DFT results

At the r2SCAN-D4/SMD//B3LYP-D4 with no outer waters level, the aqueous conversion of [NbO(OH)(H2O)4]²⁺ (distorted octahedral, singlet) to [Nb(OH)3(H2O)3]²⁺ (octahedral, singlet) (H₂O(l) used to balance the equation) (remark: not checked against measurements) shows a standard Gibbs energy change at 25 °C of -3.0 kJ mol⁻¹.
At the ωB97M-V//ωB97X-D3(BJ) level, the gas-phase dissociative ionization e⁻ + P(SH)3 → P(SH)2 + SH⁺ + 2 e⁻ (remark: not checked against measurements) shows a thermochemical threshold at 0 K of 13.01 eV.
At the PBEsol level, the (505̄4) twin boundary in TaN of WC structure type (remark: not checked against measurements; a lower structure may exist) shows a specific grain boundary energy of 2.550 J/m2.
According to a collision-limit estimate on r2SCAN-D4//PBE0-D3(BJ), the gas-phase reaction Pd(iPr-fmd)2 → Pd(iPr-fmd) + iPr-fmd (iPr-fmd: N,N'-diisopropylformamidinato) (remark: not checked against measurements) has a log10 of the upper limit to the high-pressure-limit rate constant (s⁻¹) at 200 °C of -14.4, a log10 of the upper limit to the high-pressure-limit rate constant (s⁻¹) at 300 °C of -8.0 and a log10 of the upper limit to the high-pressure-limit rate constant (s⁻¹) at 400 °C of -3.6.
At the PBEsol ΔSCF on r2SCAN+rVV10 geometries level, a surface Hf atom (bonded to 6 O, and to O of the adsorbate; 1.8 Å below the adsorbate-free surface's top heavy atom) beside the adsorbed product of the step (O)2Hf(C5H5)(NMe2)* + H2O → (O)2Hf(C5H5)(OH)* + HNMe2 (earlier: HfCp(NMe2)3 binds at O-H and loses NMe2 as HNMe2, then the grafted group loses NMe2 as HNMe2 to another O-H) on monoclinic HfO₂(1̄11) hydroxylated to 2.3 bridged and 2.3 terminal OH groups/nm² (surface coverage 0.76 nm⁻²) (remark: its lab check passed, but had no case like this; its calibration, in a metal, may not carry over; the product may have lower forms; less sure for a transition metal in a compound) shows a Hf 4f7/2 core-electron binding energy (CEBE) from the adsorbate-free substrate's vacuum level on a scale anchored to one measured line of 21.05 eV.
According to harmonic transition-state theory on rev-vdW-DF2, the reaction Ti(CH3CH(CH3)O)* → Ti(CH3C(CH3)O)* + H* on Al-terminated Al3Ti(110) (remark: this method missed its lab check on barriers; the barrier may be too low, as DFT didn't follow the whole path) has a lg(k_fwd/s⁻¹) at 200 °C of 4.8, a lg(k_fwd/s⁻¹) at 300 °C of 6.1, a lg(k_fwd/s⁻¹) at 400 °C of 7.0 and a log10 of the reverse rate constant in s⁻¹ at 300 °C, per site at unit coverages of 10.6.
At the DD-PBE0 on r2SCAN+rVV10 geometries level, rutile TiO2 with 1 Mg for Ti and 1 O vacancy in 8 formula units (lowest arrangement found, (110) film clamped to the lattice of MoO2, space group P1) (remark: not checked against measurements; for one orientation of the dopants) shows a calculated band gap E_g of 4.0 eV.
According to PBE0-D3(BJ)//ωB97X-D3(BJ), the electron-induced cleavage of a free Mn(CO)₃ molecule into neutral Mn(CO)₂, the CO⁺ fragment ion and 2 outgoing electrons (remark: not checked against measurements) has a thermochemical threshold at 0 K of 14.93 eV.
According to harmonic transition-state theory on r2SCAN+rVV10//rev-vdW-DF2, SiBr₃N(CH₃)₂* → SiBr₂N(CH₃)₂* + Br* on the Si-terminated NbSi₂(101̄2) surface (remark: the same calculation in rev-vdW-DF2 missed its lab check on barriers) has a lg(k_fwd/s⁻¹) at 200 °C of 8.6, a lg(k_fwd/s⁻¹) at 300 °C of 9.4, a lg(k_fwd/s⁻¹) at 400 °C of 10.0, a log10 of the reverse rate constant in s⁻¹ at 300 °C, per site at unit coverages of -5.5 and a log10 γ at 300 °C, γ = reaction probability per gas-surface collision of -2.4.
According to HSE06-D3(BJ)//r2SCAN+rVV10, RuO4 adsorbed on a full inhibitor layer of butylphosphonic acid (bound by BuPO3H2 + OH* → PC4H10O3* + H2O; 3.4 per nm²) on amorphous SiO2 with 4.1 OH per nm² (1.45 nm² cell) (remark: not checked against measurements; one patch of a glass that a learned potential made; the slab has a lower form) has a molecular adsorption energy (negative if bound) of -0.70 eV.
At the RPBE//rev-vdW-DF2 level, the reaction acac* + HI* → Hacac* + I* on Ru(0001) (Hacac: acetylacetone (enol), acac: acetylacetonate) (remark: not checked against measurements) shows a reaction energy with each species adsorbed separately of -1.76 eV.
According to ωB97M-V//ωB97X-D3(BJ), the gas-phase dissociative ionization e⁻ + BF3(thf) → BF2(thf)⁺ + F + 2 e⁻ (thf: tetrahydrofuran) (remark: not checked against measurements) has a thermochemical threshold at 0 K of 11.97 eV.